Formula & Case & Method & Remark & Standard deviation of the whole ESR pattern from In, Ga and H hyperfine splittings [mT] & Standard deviation of the whole ESR pattern from In, Ga and H hyperfine splittings (without the nucleus that adds most) [mT] & Participation ratio of the spin (as a share of a cell of about 170 atoms) \\
\hline
amorphous InGaZnO4 & O vacancy holding one H (charge 0; as H on metal; the missing O was bonded to 1 In, 1 Ga and 2 Zn; nearest metals Zn at 2.0 Å, Zn at 2.0 Å, Ga at 2.5 Å, In at 2.6 Å and Ga at 3.3 Å) & LAK on r2SCAN geometries & not checked against measurements; a learned potential made the glass; this form is never the stable one in HSE06 & 327.6 & 17.8 & 0.046 \\